Calculated properties

The band of the skeletal bend at C bonded to four Si (mixed with the motion of the slab's own bonds; one mode per cell) at the reacting site after the step Si2H6(g) → Si2H5* + H* (at the two atoms of one dimer (bare Si and bare C)) on bare silicon (001) surface with a 2×1 reconstruction (2.4 nm² cell) was studied in r2SCAN+rVV10 (remark: the product may have lower forms), where its relative contribution of the named vibration to the band equals 42 %.
Within r2SCAN+rVV10, the band of the bend of OH bonded to Si (mixed with the motion of the slab's own bonds; Si-O stretch of OH bonded to Si; the higher in wavenumber of 2 such; 5 modes per cell) at the reacting site before the step O-H* + MoOCl4 → O-MoOCl3* + HCl on α-cristobalite SiO2(101) with 4.9 single silanols per nm² (1.6 nm² cell) is found to have a relative contribution of the named vibration to the band of 74 %.
The band of the scissor of CH2 bonded to C and N (mixed with the umbrella of CH3 bonded to N; the lower in wavenumber of 2 such; one mode per cell) at the reacting site after the step Hf(NEtMe)4 → Hf(NEtMe)3* + NEtMe* on adsorbate-free β-Si3N4(0001) surface (1.5 nm² cell) was studied in r2SCAN+rVV10 (remark: the product may have lower forms), where its relative contribution of the named vibration to the band equals 54 %.